Calculated properties

We ran r2SCAN meta-GGA on Ni5SbSc [P4/mmm] and found that its plasma frequency is 2.47 eV, its rms Fermi velocity is 4.29 ×10⁵ m/s, its resistivity times mean free path is 38.0 ×10⁻¹⁶ Ω m², its lowest plasma frequency is 2.26 eV, its highest plasma frequency is 2.84 eV and its resistivity times mean free path along best axis is 30.3 ×10⁻¹⁶ Ω m².